Ag$_{2}$BiInS$_{4}$ in No. 31 / DFT (r2SCAN) / unit cell dimension a 9.198 Å / unit-cell edge length b 6.853 Å / unit cell dimension c 6.530 Å
Sr$_{2}$MgCu$_{3}$As$_{4}$ in No. 21, Mn on the Cu site (5-fold site), 1 out of 9 / DFT-PBEsol (remark: doubtful) / ΔE$_{sub}$ 0.45 eV
B2 cobalt aluminide, Hf on the Al site, 3.7% Hf doping / r²SCAN+rVV10 / near-Fermi-level density of states (DOS, window half-width ≈ 0.4 eV) 0.483 states/eV per atom
TiMoReS$_{6}$ in No. 8, isolated sheet, layer number N = 1 / DFT (LDA) / computed energy gap 0.00 eV
Ca$_{2}$ZrPbO$_{6}$ in No. 146 / hybrid DFT (HSE06) / computed largest spacing between adjacent energy levels near the Fermi level 4.139 eV / computed energy gap between occupied and unoccupied states 4.139 eV
CaMg$_{5}$ZnCu in No. 44 / PET-OMat-S (machine-learned potential) / mean atomic volume 22.3 Å3/atom
Hf$_{3}$Zr$_{2}$TiAg$_{6}$ in No. 35 / PET-OMat-S (machine-learned potential) / Hill-averaged shear modulus G$_{H}$ 47.26 GPa / polycrystalline Young's modulus (Hill) 123.6 GPa / maximum phonon frequency at Γ (simulation cell) 218.1 cm-1 / mixing energy relative to HfZrAg$_{2}$ and HfTiAg$_{2}$ in the P4mm structure 6.533 meV atom⁻¹ / ν$_{VRH}$ 0.307 / aggregate compressional wave velocity V$_{P}$ 4.114 km s⁻¹
NbTi$_{2}$Si$_{2}$C$_{5}$ in No. 156, Ge on the Si site (site 1 of 2), 1 out of 8 / hybrid DFT (HSE06) / near-Fermi-level density of states (DOS, window half-width ≈ 0.4 eV) 0.252 states/eV per atom
D03 triiron aluminide, vanadium on the Fe site (next to 4 Al and 4 Fe), 1 out of 24 / DFT-PBEsol (remark: doubtful) / unit cell dimension a 5.668 Å / average distance from the dopant site to its 8 nearest neighbors 2.490 Å / ΔV/V (per-atom volumes) 0.364 %
Sr$_{6}$PtBi$_{2}$ in No. 189, neutral missing Sr atom (11-fold site), 27-atom supercell / rMS-RPBEl / near-Fermi-level density of states (DOS, window half-width ≈ 0.4 eV) 0.617 states/eV per atom
Mg$_{3}$Sc$_{4}$Ru in No. 123 / DFT (r2SCAN) / near-Fermi-level density of states (DOS, window half-width ≈ 0.2 eV) 0.600 states/eV per atom
Y$_{2}$TiNbSi$_{2}$ in No. 115, neutral Ti on the Nb site, 24-atom supercell / DFT (r2SCAN) (remark: doubtful) / near-Fermi-level density of states (DOS, window half-width ≈ 0.4 eV) 0.674 states/eV per atom